Crystal  Symmetry  System  Theory  Remark  ΔEf [eV/atom]  expt.
ordered Ba0.5Ca0.5O2  Cmmm  1 + 1 superlattice  DFT (PBEsol)  -  -1.83  -
TaHfTeSSe2  Pm  2 + 2 superlattice  r2SCAN+rVV10  -  -1.13  -
Zn2Ir2VTiMg2  Pmn2_1  2 + 2 superlattice  SevenNet-0 (machine-learned potential)  -  -0.36  -
Mo3NbTiTa  P2/m  1 + 1 superlattice  PET-MAD-S 1.6 (machine-learned potential)  -  -0.10  -
SnCeO4  P4/nmm  2 + 2 superlattice  MACE-MPA-0 (machine-learned potential)  -  -2.56  -
Sn2ZnMgSb4  I-4  1 + 1 superlattice  SevenNet-0 (machine-learned potential)  -  -0.10  -
Ge2SeTe  -  sheet  DFT (LDA)  -  0.00  -
SnCu2MgSe4  P-42m  -  rSCAN  doubtful: it includes the strain energy of another functional's geometry  -0.61  -
LiSeAsS  Pm  -  PET-MAD-S 1.6 (machine-learned potential)  -  -0.69  -
Co2Ta2TiZr  Cmmm  1 + 1 superlattice  DFT (LDA)  doubtful: it includes the strain energy of another functional's geometry  -0.28  -
ordered Ta0.5Nb0.5N  Pmma  3 + 3 superlattice  DFT (PBEsol)  -  -1.29  -
AlB2-type MoB2  -  -  RPA@r2SCAN  -  -0.27  formation enthalpy = -96.3 kJ/mol (hexagonal, 298 K)
LaBrClI  Pm  1 + 1 superlattice  DFT (PBEsol)  -  -2.16  -
RuTaGe  Pnma  -  hybrid DFT (HSE06)  -  -0.53  -
HgZnMg4As4  P3m1  1 + 1 superlattice  DFT (LDA)  doubtful: it includes the strain energy of another functional's geometry  -0.42  -
RbKBr2F2  Cmmm  1 + 1 superlattice  DFT (r2SCAN)  -  -2.03  -
L12 CrPt3  Pm-3m  -  PET-OMat-S (machine-learned potential)  -  -0.26  -
Fe3CoAl4  P4/mmm  -  DFT (PBEsol)  -  -0.43  -
Cu2BaO2  I4_1/amd  -  MS2  doubtful: it includes the strain energy of another functional's geometry  -1.40  -
AgTa3  P4/mmm  -  DFT (r2SCAN)  -  0.23  -
TaRh  Pmma  -  r2SCAN+rVV10  -  -0.47  -
B11 AuTi  P4/nmm  -  DFT (PBEsol)  -  -0.47  -
AgAuCu4  Amm2  1 + 1 superlattice  DFT (LDA)  doubtful: it includes the strain energy of another functional's geometry  0.04  -
ZrGaSn2  I4/mmm  -  OFR2  doubtful: it includes the strain energy of another functional's geometry  -0.22  -